According to r2SCAN+SOC, a free-standing 2D crystal of TiSnSSe3 in Pm, No. 6 (N = 3 layers) has a density of states within about 0.2 eV of the Fermi level of 0.202 states/eV per atom. According to PBE, a (110) surface slab of boron nitride (around 9 angstroms thick, outermost boron swapped out for indium) has a density of states within about 0.2 eV of the Fermi level of 0.236 states/eV per atom.